First-principles data

## gas-phase reaction Rh(hfac)(C2H4)2 + H2 → RhH(C2H4)2 + Hhfac, hfac: hexafluoroacetylacetonato
transition-state theory on CCSD(T)//PBE0-D3(BJ) results
remark: not checked against measurements; the saddle lies below the separated products; oxidative addition wasn't searched
log10 of the rate per molecule in s⁻¹ at a co-reactant partial pressure of 100 Pa and 200 °C: -8.6
log10 of the rate per molecule in s⁻¹ at a co-reactant partial pressure of 100 Pa and 300 °C: -6.3
log10 of the rate per molecule in s⁻¹ at a co-reactant partial pressure of 100 Pa and 400 °C: -4.7